Computed values

| compound | symmetry | functional | result |
|---|---|---|---|
| PtCuLa4Ba2O10 | Cmmm, no. 65 | r2SCAN+U, with HSE06's ε∞ | highest Γ-point phonon frequency including LO–TO splitting 698 cm^-1; birefringence Δn at zero frequency 0.596 |
| MnCa4Se5 | I-4, no. 82 | r2SCAN+rVV10, with HSE06's ε∞ | highest Γ-point phonon frequency including LO–TO splitting 268 cm^-1 |